1. H/Si(110) surface, H-covered everywhere but the reaction site, reaction GeH4(g) → GeH3* + H* (dissociative adsorption) at two bonded surface atoms (bare Si and bare Si), 1.25 nm² supercell: rev-vdW-DF2//r²SCAN+rVV10 (remark: not checked against measurements) E$_{ads}$ before reaction (negative = bound) -0.36 eV, overall reaction energy, from the separated reactants to the product -2.26 eV
2. CuCl(110) slab, ligand transfer Cl* + Hacac → acac* + HCl, which hands acac to a top Cu atom (originally bonded to 3 Cl), 1.60 nm² supercell: rev-vdW-DF2//r²SCAN+rVV10 (remark: not checked against measurements; the whole slab distorted, so it may not be the real surface) E$_{ads}$ before reaction (negative = bound) -0.70 eV, energy of the adsorbed products relative to the separated reactants, before desorption 0.74 eV, energy of the separated products relative to the separated reactants, in the most stable surface configuration found 0.75 eV
3. clean AlAs(110) surface, reaction AsH3(g) → AsH2* + H* (dissociative adsorption; AsH2 goes to the Al atom and H to the As atom) at two bonded surface atoms (bare Al and bare As), 1.36 nm² supercell: rev-vdW-DF2//r²SCAN+rVV10 (remark: not checked against measurements) E$_{ads}$ before reaction (negative = bound) -0.67 eV, overall reaction energy, from the separated reactants to the product -0.21 eV, energy change from the separated reactants to the product, at the best site located -0.71 eV
4. bare (-111) surface of monoclinic HfO$_{2}$, ligand transfer O* + Hhfac → O-H* + hfac*, which hands hfac to a top Hf atom (originally bonded to 6 O), 1.31 nm² supercell: r²SCAN+rVV10 (remark: not checked against measurements) E$_{ads}$ before reaction (negative = bound) -1.38 eV, reaction energy ΔE$_{r}$ from the isolated reactants to the product -2.60 eV, reaction energy (from the separated reactants to the product, in the surface's lowest form found) -3.23 eV
5. hydrogen-terminated 4H-SiC(11-20) surface, reaction CH3(g) + H* → CH4(g) (abstraction by a radical) at a surface Si atom, 1.07 nm² supercell: ωB97M-V//r²SCAN+rVV10 with a CCSD(T) cluster correction (remark: not checked against measurements) E$_{ads}$ before reaction (negative = bound) -0.16 eV, reaction energy ΔE, separated reactants → separated products -0.72 eV, E(adsorbed products) − E(separated reactants), before desorption -0.89 eV, desorption energy of the gaseous product 0.17 eV
6. Si$_{0.5}$Ge$_{0.5}$(100)-(2×1), with one F on each dimer atom, etch step F2(g) → F (on a further Ge and a further Si) + F (on the site's own Si), with the surface's Ge-Si parted (the first reaction of F2 near the Si-Ge dimer bond of (*Ge)2(*GeF)SiF), initial bond lengths at one Ge site: Ge–F 1.74 Å, Ge–Si 2.40, 2.41, 2.46 Å, cell area 1.22 nm²: RPBE//r²SCAN+rVV10 (remark: not checked against measurements; one random arrangement of the alloy) E$_{ads}$ before reaction (negative = bound) 0.20 eV, reaction energy ΔE$_{r}$ from the isolated reactants to the product -6.00 eV
7. a-SiO$_{2}$ surface with an areal OH density of 4.1 × 10¹⁴ cm⁻², reaction O-H* + AlMe3 → O-AlMe2* + CH4 (first ligand exchange), cell area 1.45 nm²: HSE06-D3(BJ)//r²SCAN+rVV10 with a ωB97M-V cluster correction (remark: not checked against measurements; one patch of a glass that a learned potential made) adsorption energy E$_{ads}$ of the reactant (negative = exothermic) -1.11 eV, overall reaction energy ΔE (isolated reactants → isolated products) -2.46 eV, energy of reaction with all products still adsorbed, relative to the isolated reactants -2.57 eV, desorption energy of the gas-phase product 0.11 eV
8. OH-terminated α-Al$_{2}$O$_{3}$(0001) with a bridging-OH coverage of 15.3 per nm², reaction O-H* + SiH2(NHtBu)2 → O-SiH2(NHtBu)* + tBuNH2 (first ligand exchange), 1.37 nm² supercell: HSE06-D3(BJ)//r²SCAN+rVV10 (remark: not checked against measurements) E$_{ads}$ before reaction (negative = bound) -1.21 eV, reaction energy ΔE, separated reactants → separated products -0.82 eV, E(separated products, best site found) − E(separated reactants) -1.17 eV, E(adsorbed products) − E(separated reactants), before desorption -1.50 eV, desorption energy of the gaseous product 0.67 eV
9. bare (-111) surface of monoclinic ZrO$_{2}$, ligand transfer O* + SF4 → O-SF3* + F*, which hands F to a top Zr atom (originally bonded to 6 O), 1.33 nm² supercell: RPBE//r²SCAN+rVV10 (remark: not checked against measurements) E$_{ads}$ before reaction (negative = bound) 0.12 eV, reaction energy ΔE$_{r}$ from the isolated reactants to the product -0.80 eV, product energy relative to the isolated reactants, at the most favourable site found -0.82 eV
10. OH-covered a-InGaZnO$_{4}$ with 6.9 OH nm⁻², reaction O-AlCl2* + H2O → O-AlCl(OH)* + HCl (co-reactant's ligand exchange; following O-H* + AlCl3 → O-AlCl2* + HCl; the grafted Al is bonded to one O and one OH of the surface), 1.16 nm² supercell: RPBE//r²SCAN+rVV10 (remark: not checked against measurements; one patch of a glass that a learned potential made) E$_{ads}$ before reaction (negative = bound) -0.30 eV, reaction energy ΔE, separated reactants → separated products 0.39 eV, E(separated products, best site found) − E(separated reactants) 0.30 eV, E(adsorbed products) − E(separated reactants), before desorption 0.25 eV, desorption energy of the gaseous product 0.13 eV
11. HfF$_{4}$(-111) slab, ligand transfer F* + Hhfac → hfac* + HF, which hands hfac to a top Hf atom (originally bonded to 6 F), 1.78 nm² supercell: RPBE//r²SCAN+rVV10 (remark: not checked against measurements) E$_{ads}$ before reaction (negative = bound) 0.56 eV, overall reaction energy, separated reactants to separated products 0.54 eV, energy of the adsorbed products relative to the separated reactants, before desorption 0.40 eV, product desorption energy 0.15 eV
12. Si$_{0.75}$Ge$_{0.25}$(001)-(2×1) with H background coverage around the reaction site, reaction SiH2Cl2(g) → SiH2Cl* + Cl* (dissociative adsorption) at the two atoms of one dimer (bare Si and bare Si), 2.41 nm² supercell: HSE06-D3(BJ)//r²SCAN+rVV10 (remark: not checked against measurements; one random arrangement of the alloy) E$_{ads}$ before reaction (negative = bound) -0.52 eV, overall reaction energy, from the separated reactants to the product -2.57 eV
13. Ge(111) with a single hydrogen atom chemisorbed on each first-layer germanium atom, etch step (*Ge)GeHCl2 + HF(g) → *GeH + GeHCl2F(g) (HF breaking the last Ge-Ge back bond), cell area 1.25 nm²: rev-vdW-DF2//r²SCAN+rVV10 (remark: not checked against measurements) adsorption energy E$_{ads}$ before reaction (negative = exothermic) -0.26 eV, overall reaction energy (isolated reactants to isolated products) 0.31 eV, reaction energy ΔE$_{r}$ (free reactants to adsorbed products, desorption excluded) 0.09 eV, desorption energy of the gas-phase product 0.21 eV
14. fluorinated C-type (bixbyite) In$_{2}$O$_{3}$(111) with 3.4 μ-F per nm², etch step HF(g) → F (on 1 In) + H (on 1 O) (HF splitting its H-F bond, starting over In and O), cell area 1.78 nm²: rev-vdW-DF2//r²SCAN+rVV10 (remark: not checked against measurements) adsorption energy E$_{ads}$ before reaction (negative = exothermic) -0.94 eV, energy of the product state with respect to the non-interacting reactants -0.93 eV
15. clean Si(001) 2×1, reaction AsH3(g) → AsH2* + H* (dissociative adsorption; AsH2 goes to the Si atom and H to the P atom) at the two atoms of one dimer (bare Si and bare P), 2.36 nm² supercell: HSE06-D3(BJ)//r²SCAN+rVV10 (remark: not checked against measurements; its electronic state is in doubt; the adsorbed state is at another site) E$_{ads}$ before reaction (negative = bound) -1.12 eV
16. β-Si3N4(0001) with 6.0 NH2 and 6.0 NH per nm², etch step (*N)2(*NH)SiCl + HF(g) → (*N)2SiClF···*NH2 (HF adding across the Si-N back bond (to *NH)), 1.50 nm² cell: rev-vdW-DF2//r²SCAN+rVV10 (remark: not checked against measurements) adsorption energy E$_{ads}$ before reaction (negative = exothermic) -0.71 eV, energy of the product state with respect to the non-interacting reactants 0.22 eV, relative energy of the product at the best site found (separated reactants as zero) 0.17 eV